Calculated properties

With r²SCAN+rVV10, we obtain for CaB2O4 (C2/c) a magnetization M of 0.00 μB/atom. With PBE, we obtain for OsZrSi (Ima2) a magnetization M of 0.00 μB/atom.